Simulation summary

1. NaC9H7O7 (P-1), -1% uniaxial deformation along [001]: DFT-r2SCAN (remark: doubtful) hole mass (harmonic mean over directions) 2.663 m_e
2. Al3GaBP5 (Cm): DFT-r2SCAN hole mass (harmonic mean over directions) 0.306 m_e
3. Sr2YO3F (P4/nmm): optPBE-vdW hole mass (harmonic mean over directions) 1.155 m_e
4. Ca2Al2O5 (C2A) (Immm): DFT-r2SCAN (remark: doubtful) hole mass (harmonic mean over directions) 1.602 m_e
5. Cd2Al2SiGeO8F2 (C2): DFT-r2SCAN hole mass (harmonic mean over directions) 3.781 m_e, shear modulus (Hill average) 67.19 GPa, Young's modulus (Hill average) 174.0 GPa, Poisson's ratio (Hill average) 0.295, longitudinal speed of sound in a polycrystal 6.674 km/s
6. alpha-nickel(II) molybdate, +2.4% equibiaxial strain in (001), other strain components zero: r2SCAN+rVV10 (remark: doubtful) hole mass (harmonic mean over directions) 2.727 m_e
7. MgAgAlTe3 (Cm): DFT-r2SCAN hole mass (harmonic mean over directions) 0.658 m_e
8. Ga5Al3Se5S3 (P3m1), pressurized to 3 GPa: TASK hole mass (harmonic mean over directions) 0.608 m_e
9. SrO (P63/mmc): DFT (LDA) hole mass (harmonic mean over directions) 0.756 m_e
10. P4SO6 (P2_1/c), pressurized to 1 GPa: r2SCAN+rVV10 hole mass (harmonic mean over directions) 0.837 m_e
11. AlSnTe3 (P-31m): rMS-RPBEl hole mass (harmonic mean over directions) 0.523 m_e
12. C12O12Ru4S4 (I-43m), pressurized to 4.5 GPa: rVV10 (remark: doubtful) hole mass (harmonic mean over directions) 3.598 m_e
13. NaIF (I4/mmm): SCAN hole mass (harmonic mean over directions) 0.810 m_e
14. YOI (yttrium oxide iodide) (R-3m), -2.4% biaxial strain parallel to (0001): rev-vdW-DF2 hole mass (harmonic mean over directions) 0.602 m_e, energy relative to the unstrained cell 13.24 meV/atom, mean in-plane stress, positive in tension -3.908 GPa
15. CuBiSeTe (R-3m): rev-vdW-DF2 hole mass (harmonic mean over directions) 0.139 m_e
16. Lu6TeO12 (R-3), same cell size and shape as Sc6TeO12: SOGGA11 hole mass (harmonic mean over directions) 2.654 m_e
17. CaF2 (Fm-3m): DFT-PBEsol hole mass (harmonic mean over directions) 2.045 m_e
18. Y2InGaAl3N7 (Cm): DFT-r2SCAN (remark: doubtful) hole mass (harmonic mean over directions) 4.904 m_e
19. Cd2ZnS2Se (Imm2): DFT (LDA) hole mass (harmonic mean over directions) 0.222 m_e
20. Pb2YSbO6 (Fm-3m): DFT-PBEsol (remark: doubtful) hole mass (harmonic mean over directions) 1.629 m_e
21. Ga2STe2 (Imm2), +0.75% biaxial strain in the (100) plane: DFT-r2SCAN hole mass (harmonic mean over directions) 0.444 m_e, energy relative to the unstrained cell 0.573 meV/atom, mean in-plane stress, positive in tension 0.525 GPa
22. Sc2Hg3Sb4 (P-43m), +2.4% uniaxial strain along [110]: vdW-DF2 hole mass (harmonic mean over directions) 0.131 m_e
23. C16H30Si2 (P-1): r2SCAN+D4 hole mass (harmonic mean over directions) 3.053 m_e
24. LiTlTiF6 (P312): DFT-PBEsol hole mass (harmonic mean over directions) 1.212 m_e